{"formula": "NiAl (CsCl prototype), Σ3 (111)[1-10] symmetric tilt grain boundary, Ti on Ni site", "case": "one solute atom per 0.57 nm²", "xc": "RPBE", "remark": "not checked against measurements", "segregation energy from a substitutional site in bulk NiAl (negative if bound) (most stable site) [eV]": -0.66}